DFT results

| Compound | Symmetry | System | Theory | Mean outward shift of the defect site's first shell of neighbours [Å] | Largest shift of a host atom [Å] |
|---|---|---|---|---|---|
| tetragonal AgCuRu | I4mm | neutral antisite Cu on the Ru sublattice, 27-atom supercell | DFT-PBEsol | -0.006 | 0.136 |
| hexagonal CuAuCs6O2 | P-6m2 | neutral O vacancy defect, 30-atom supercell | DFT-PBEsol | 0.341 | 0.375 |
| tetragonal Au2BaO4 | I41/a | neutral Ba vacancy defect, 28-atom supercell | DFT (LDA) | 0.061 | 0.144 |
| orthorhombic Na3Sb | Cmcm | neutral Sb vacancy defect, biaxial ε_∥ = -1.2% on (11-20), 32 atoms/cell | DFT-PBEsol | 0.034 | 0.255 |